DFT results

Within r2SCAN+rVV10, bcc lithium (100) deposited on tetragonal magnesium fluoride (100) is found to have a shortest distance across of 1.81 Å and an interface dipole of -0.16 eV. a vertical MoTeS/phosphorene heterostructure of monolayers was studied in HSE06 with r2SCAN's spin-orbit shift, where its calculated lower sheet's gap equals 1.554 eV and its calculated upper sheet's gap equals 1.490 eV.